Calculated properties

1. HCOO adsorbed on Mo(110) precovered with 2.3 (EtCp) per nm², 1.75 nm² cell: rev-vdW-DF2 nearest-neighbour O_ads–Mo_surf distance 2.15 angstrom, nearest-neighbour C_ads–Mo_surf distance 2.25 angstrom, d(O–C) in the adsorbate 1.37 angstrom, d(C–H) in the adsorbate 1.10 angstrom